Simulation summary

Calculations on Ga5In3P4As4 [Cm] with r²SCAN yield a mean electron effective mass of 0.08 electron masses.

With HSE, we obtain for Vac_As⁰ (site 4 of 4) in AlIn5As6 [R3] (48-atom simulation cell, with respect to the elemental phases) (remark: doubtful: it includes the strain energy of another functional's geometry) a formation energy of 3.12 eV.

With GGA-PBEsol, we obtain for In_Ti (7-fold site) in Ti3B4 [C2/m] (1 in every 15 substituted) a density of states within about 0.4 eV of the Fermi level of 0.367 states/eV per atom.

With PBEsol+SOC, we obtain for Al3MnY3SiGe [P-6] a density of states within about 0.4 eV of the Fermi level of 0.515 states/eV per atom, a largest spin moment on one atom of 1.995 μB and a largest orbital moment on one atom, in size of 0.041 μB.